Computed values

| Formula | Symmetry | Theory | Remark | Heat of formation [eV/atom] |
|---|---|---|---|---|
| PtCoGeSi | P4mm | DFT-HSE06 | doubtful: a missing or small moment may come from starting with too little spin, or none | -0.21 |
| Li2RaTiSe4 | I-42m | MS0 | - | -1.48 |
| hexagonal intermetallic Pd2Al | P6_3/mmc, no. 194 | DFT-PBEsol | - | -0.78 |
| orthorhombic barium iron palladium phosphide BaFePdP2 | F222, no. 22 | DFT-r2SCAN | - | -0.84 |
| monoclinic ordered HfSe0.75S0.25 | C2, no. 5 | DFT-r2SCAN | - | -1.38 |
| Al5GaPN2Sb3 | Cm | DFT-PBEsol | - | -0.23 |
| tetragonal intermetallic Fe3Rh2 | P4/mmm, no. 123 | DFT-HSE06 | - | -0.47 |
| tetragonal CP3Ta8 | P422, no. 89 | DFT-r2SCAN | - | -0.49 |
| hexagonal zinc zirconium carbide ZnZr3C2 | P6_3/mmc, no. 194 | PET-OMat-S (machine-learned potential) | - | -0.72 |
| La4AgPdSn8 | Cm | DFT-PBEsol | - | -0.71 |
| tetragonal AsHfMn2P | P4/nmm, no. 129 | DFT-r2SCAN | - | -0.54 |
| SnVPt2Se8 | P2/m | rVV10 | - | -0.37 |